DFT results

Q: What does HSE06-D3(BJ)//r2SCAN+rVV10 give for the reaction MoOCl4 → MoOCl3* + Cl* on amorphous MoO3 slab with a surface OH density of 4.1 per nm², modeling the native oxide on molybdenum (1.46 nm² periodic slab model) (remark: not checked against measurements; one patch of a glass that a learned potential made)?
A: The ΔE, separated reactants → adsorbed products is -0.93 eV.